DFT results

CCSD(T)//ωB97X-D3(BJ) predicts that gaseous MoO2(NH2)2 (name: diamidodioxomolybdenum) (remark: not checked against measurements) has a vertical ionization potential of 9.69 eV, an IP_ad of 9.50 eV, an adiabatic electron affinity EA_ad of 1.05 eV and a vertical detachment energy of the anion of 2.07 eV. ωB97X-D3(BJ) predicts that gaseous V(O)H2⁺ (triplet, rearranged, cation of: dihydridooxovanadium) has an ω_1 (harmonic, 6 modes in ascending order) of 188 cm⁻¹, an ω_2 (harmonic, 6 modes in ascending order) of 233 cm⁻¹, an ω_3 (harmonic, 6 modes in ascending order) of 595 cm⁻¹, an ω_4 (harmonic, 6 modes in ascending order) of 905 cm⁻¹, an ω_5 (harmonic, 6 modes in ascending order) of 1192 cm⁻¹ and an ω_6 (harmonic, 6 modes in ascending order) of 4116 cm⁻¹.